First-principles data

When the (100) surface of Co₃Cu [I4/mmm] (7.0 Å film) is calculated with DFT (PBEsol), the net spin moment is 1.28 μB per atom.
When In incorporated on the Ga sublattice (site 2 of 2) in AlAs₃Ga₂ [P6₃mc] (1 in 12) is calculated with HSE06@PBE, the computed largest gap near EF is 1.411 eV and the computed HOMO-LUMO gap is 1.411 eV.
When Ta2O5 [Pbam] is calculated with DFT (PBEsol), the unit-cell parameter a is 5.701 Å, the unit cell dimension b is 11.96 Å and the c-axis lattice parameter is 3.572 Å.
We ran LAK on N₅NbTi₄ [Immm] and found that its electronic DOS in a window of about ±0.4 eV centered on the Fermi energy is 0.434 states/eV per atom.
We ran LAK on Al₃GeMo₃Si₂ [C2] and found that its electronic DOS in a window of about ±0.4 eV centered on the Fermi energy is 0.421 states/eV per atom.
When ClCs₄F₂I [P4/m] is calculated with DFT (PBE) (remark: doubtful: it includes the strain energy of another functional's geometry), the ΔE_mix vs. P4/mbm Cs₂FI and P4/mbm Cs₂FCl is 6.712 meV per atom.
When the (112̄0) surface of InSe₂Ta [P6̄m2] (6.8 Å film) is calculated with DFT (PBEsol) (remark: doubtful), the electronic DOS in a window of about ±0.2 eV centered on the Fermi energy is 0.383 states/eV per atom.
When the (001) surface of monoclinic GaInO₃ (11.8 Å film) is calculated with DFT (PBEsol), the CBM depth below vacuum is 5.96 eV.